Compound, Space group, Theory, Remark, net magnetization [Bohr magnetons per atom]
MgCoGa2, "C2/m, no. 12", DFT (r2SCAN), -, 0.00
Rb2KBiBr6, "I4/m, no. 87", r2SCAN+rVV10, -, 0.00
WO(PO4), "Pnma, no. 62", DFT (r2SCAN), the magnetic order is undecided, 0.14
OsAsPo, P21/c, DFT (r2SCAN), -, 0.00